Calculations on a free-standing (100) film of 6 cation layers cut from monoclinic (P21/c) HfO2 (with 2 × (O replaced by NH) on each face per 27 Å² cell) with LDA on r2SCAN+rVV10 geometries (remark: not checked against measurements) yield a surface energy γ (mean of both faces, relative to the crystal and free NH3 and H2O at 0 K) of 2.9 J m⁻², a ΔE vs. bulk m-phase (P21/c) and free NH3 and H2O at 0 K of 810.1 meV per cation and an energy of reaction of the bare film with NH3 to release H2O, per O replaced by NH (exothermic if negative) of 0.703 eV. With r2SCAN on r2SCAN+rVV10 geometries, we obtain for a substrate-free ZrO2 film with a thickness of 6 cation layers, cut parallel to the (100) plane of the polar Pca21 crystal (polar axis [001], F-substituted surfaces, 1 O per 26 Å² on each face exchanged for 2 F apiece) (remark: not checked against measurements) a surface energy γ (mean of both faces, relative to the crystal and free HF and H2O at 0 K) of -0.1 J m⁻², a ΔE vs. bulk m-phase (P21/c) and free HF and H2O at 0 K of 16.3 meV per cation, a ΔE_bulk of the parent phase relative to the m-phase (P21/c) of 50.0 meV per cation, an E_sub per substitution of 2 F for one O on the pristine slab, using HF and producing H2O (negative when energetically favoured) of -2.619 eV and an absolute vacuum-level difference between the two surfaces of 0.00 eV. Calculations on the (001) surface of NiSi in Pnma (outer planes as cut: Si/Ni/Ni/Si at depths of 0.0/0.6/1.3/1.9 Å, axes: 5.2 × 3.4 × 5.6 Å) with rev-vdW-DF2 (remark: not checked against measurements) yield a surface energy γ of 2.1 J m⁻². With PBEsol on r2SCAN+rVV10 geometries, we obtain for a substrate-free Hf0.5Zr0.5O2 film with a thickness of 8 cation layers, cut parallel to the (110) plane of the polar Pca21 crystal (polarization along c, alternating Hf and Zr planes, 3 O per 37 Å² cell on each surface replaced by 2 F each) (remark: not checked against measurements; it may have no barrier to the lower form; only metastable) a surface energy γ (mean of both faces, relative to the crystal and free HF and H2O at 0 K) of -0.9 J m⁻², a ΔE vs. bulk m-phase (P21/c) and free HF and H2O at 0 K of -198.0 meV per cation, an E_sub per substitution of 2 F for one O on the pristine slab, using HF and producing H2O (negative when energetically favoured) of -1.895 eV and an absolute vacuum-level difference between the two surfaces of 0.00 eV. Calculations on a free-standing rutile (P42/mnm) TiO2(001) slab with 10 cation layers (uncapped, biaxial strain: -2%) with LDA on r2SCAN+rVV10 geometries (remark: not checked against measurements) yield a surface energy γ (mean of both faces, relative to the equally strained crystal) of 1.6 J m⁻² and an absolute vacuum-level difference between the two surfaces of 0.08 eV. With r2SCAN+rVV10, we obtain for a free-standing (0001) film of 4 cation layers cut from wurtzite (P63mc) GaN (2×2 cell, with 3 × (OH⁻ added on the positive face and H⁺ added on the negative face) per 35 Å² cell) (remark: not checked against measurements) a surface energy γ (mean of both faces, relative to the crystal and free H2O at 0 K) of 0.3 J m⁻² and a total energy referenced to the bulk P63mc wurtzite crystal and isolated H2O molecules (T = 0 K) of 86.0 meV per cation.